## CoIr in #160, ruthenium dopant on a cobalt site (Ru_Co) (site 4 of 4), 6.25% Ru
r²SCAN results
remark: not the ground state
N(E) within ~0.4 eV of E_F: 1.040 states/eV per atom
DOS spin polarization near E_F: -31.83 %
highest spin moment of any atom: 2.070 μ_B

## Al₂Co₂Ti in #160
PET-OMat-S (machine-learned potential) results
ΔE_f: -0.18 eV/atom

## GaCoMo₄S₈ in #216
r²SCAN results
average volume per atom: 17.4 Å³/atom

## VHfS₂Se₂, neutral vacancy on the sulfur sublattice (v_S) (next to 1 Hf and 2 V) in a sheet, 36-atom cell
GGA-PBEsol results
geometric thickness (center to center of the outermost atoms): 3.229 Å
average outward movement of the atoms coordinating the defect site: 0.472 Å
maximum displacement of a host atom from its unrelaxed position: 0.484 Å